DFT results

Task: estimate the r²SCAN+rVV10 result for the reaction [C4H9S]* + Ru(tmm)(CO)3 → [C4H9S]Ru(tmm)(CO)2* + CO (Ru(tmm)(CO)3 = tricarbonyl(trimethylenemethane)ruthenium) at a full inhibitor layer of butanethiol (bound by BuSH + OH* → C4H9S* + H2O; 5.8 per nm²), less one molecule per cell, on hydroxylated hexagonal La2O3(0001) slab with a surface OH concentration of 10.0 nm⁻² (1.20 nm² cell) (remark: a spectator ligand has slipped on or left its metal; an unconfirmed saddle; other bonds change too; the slab has a lower form; the surface has many forms, and lower ones may exist).
Answer: d(Ru–S) of the reacting pair at the TS 2.51 Å and d(Ru–C) of the reacting pair at the TS 2.73 Å